Computed values

CHCHCHCH(CH)O(ads) → CHCHCHCH(C)O(ads) + H(ads) on the Mo(111) surface by optB88-vdW//rev-vdW-DF2 (remark: not checked against measurements) → reaction energy (each species adsorbed separately) -0.67 eV
cleavage of fluorine from surface-bound PF$_2$, with PF and F both staying adsorbed, on tetragonal MoSi$_2$(112) terminated by silicon by rev-vdW-DF2 (remark: not checked against measurements) → reaction energy (each species adsorbed separately) -1.44 eV
CH$_3$C(C)CHC(CH$_2$)CH$_2$(ads) → CH$_3$C(C)CC(CH$_2$)CH$_2$(ads) + H(ads) on the Ru(10$\bar{1}$5) surface by rev-vdW-DF2 (remark: not checked against measurements) → reaction energy (each species adsorbed separately) 0.06 eV
amorphous SiO$_2$ surface bearing 4.1 Si-CH$_3$ groups per square nanometer, etch step (*O)2Si(CH3)2 + HCl(g) → (*O)SiCl(CH3)2 + *OH (HCl breaking the Si-O back bond), reacting Si: initial d(Si-O) = 1.64, 1.65 Å, d(Si-C) = 1.84, 1.85 Å, 1.65 Å bond broken, 1.45 nm² supercell by r2SCAN+rVV10 (remark: not checked against measurements; may include the release of crowding strain; one patch of a glass that a learned potential made; one site of one small amorphous model) → reaction energy (from the separated reactants to the product) 0.37 eV
reaction RhCp(CO)2* → Rh(cyclo[CCHCHCHCH])(CO)2* + H* on Rh(111) by rev-vdW-DF2 (remark: this method puts whole depositions too far uphill; a ligand is bound by another atom than usual) → reaction energy (each species adsorbed separately) -0.88 eV
wz-CoO(0001) with 5.7 bridging OH nm⁻², as a model of the native oxide on cobalt, reaction [C4H9S]* + HfCl4 → Cl* + [C4H9S]HfCl3 at a full inhibitor layer of butanethiol (bound by BuSH + OH* → C4H9S* + H2O; 5.7 per nm²), less one molecule per cell,, 1.40 nm² supercell by HSE06-D3(BJ)//r2SCAN+rVV10 (remark: not checked against measurements) → reaction energy (from the separated reactants to the separated products) 1.10 eV
clean (110) facet of W, reaction Ru(tmm)(CO)3 → C7H5O3Ru* + H* (by C-H scission; Ru(tmm)(CO)3 = tricarbonyl(trimethylenemethane)ruthenium) at a full inhibitor layer of butanethiol (bound by BuSH → C4H9* + S* + ½ H2; 2.7 per nm²), 1.48 nm² supercell by optB88-vdW//r2SCAN+rVV10 (remark: not checked against measurements; the inhibitors move aside, over an unknown barrier) → reaction energy (from the separated reactants to the adsorbed products) -0.36 eV
bond scission in SiF$_2$* yielding SiF* + F* on TiSi$_2$(111) (Strukturbericht C54, Si-terminated, 17.6 preadsorbed Si* per nm²), surface cell area 1.36 nm² by rev-vdW-DF2 (remark: not checked against measurements; the surface itself rearranges; the layer rearranges into a lower form than its reference; the layer has a lower arrangement that the search missed; the search may have missed a lower arrangement of the layer) → reaction energy (each species adsorbed separately) 0.28 eV
H$_2$O + F → HF + OH reaction with all species adsorbed on Cu(111) by RPBE//rev-vdW-DF2 (remark: not checked against measurements) → reaction energy (each species adsorbed separately) 0.20 eV
the reaction Hf(N(CH3)2)2(NH2)* → Hf(HN(CH3)2)(N(CH3)2)(NH)* on Hf/N-terminated HfN(100) by rev-vdW-DF2 (remark: this method puts whole depositions too far uphill; the program warned about an electronic state) → reaction energy (each species adsorbed separately) 0.47 eV
InAs(110) surface without adsorbates, reaction Sb (adatom) + As (top layer) → Sb (top layer) + As (adatom) (an adatom's exchange into the top layer), 1.57 nm² surface cell by RPBE//r2SCAN+rVV10 (remark: not checked against measurements) → reaction energy 0.37 eV
the reaction CHNH2* → CHNH* + H* on Co/Si-terminated CoSi2(110) by optB88-vdW//rev-vdW-DF2 (remark: not checked against measurements) → reaction energy (each species adsorbed separately) -0.20 eV
reaction Mo(NH)* → Mo* + NH* on Mo/N-terminated β-Mo2N(001) by RPBE//rev-vdW-DF2 (remark: this method puts whole depositions too far uphill; the program warned about an electronic state) → reaction energy (each species adsorbed separately) 0.26 eV
reaction Al(C2H5)2(Cp)* → Al(C2H5)(Cp)* + C2H5* on Al/Ni-terminated NiAl(110) by rev-vdW-DF2 (remark: this method puts whole depositions too far uphill) → reaction energy (each species adsorbed separately) 0.14 eV
I elimination from adsorbed cyclo[CH(SiI$_3$)CHCHCHCH] to adsorbed cyclo[CH(SiI$_2$)CHCHCHCH] plus adsorbed I on the Si-terminated Mo$_3$Si(110) surface by rev-vdW-DF2 (remark: not checked against measurements) → reaction energy (each species adsorbed separately) -1.02 eV
H-terminated Si(110), reaction H* + H* → H2(g) (recombinative desorption) at two bonded surface atoms (Si-H and Si-H), 1.25 nm² surface cell by RPBE//r2SCAN+rVV10 (remark: not checked against measurements) → reaction energy (to the separated products) 1.88 eV, reaction energy (to the adsorbed products, before desorption) 1.91 eV, desorption energy of the gaseous product -0.03 eV
the reaction CH3CH2CH2* → CH3CH2CH* + H* on Ir(111) by rev-vdW-DF2 (remark: not checked against measurements) → reaction energy (each species adsorbed separately) -0.23 eV
breakdown of CH$_3$C(CH)CH already adsorbed on Al/Ir-terminated IrAl(110) into CH$_3$CCH* and CH* by rev-vdW-DF2 (remark: not checked against measurements) → reaction energy (each species adsorbed separately) 0.08 eV
reaction Al(Me-amd)Cl* → AlCl* + Me-amd* on Al-terminated RuAl(100), Me-amd: N,N'-dimethylacetamidinate by rev-vdW-DF2 (remark: this method puts whole depositions too far uphill) → reaction energy (each species adsorbed separately) 0.17 eV
the reaction Nb(N(CH3)2)* → Nb* + N(CH3)2* on Si-terminated NbSi2(10-12) by rev-vdW-DF2 (remark: this method puts whole depositions too far uphill; the surface itself rearranges) → reaction energy (each species adsorbed separately) 0.18 eV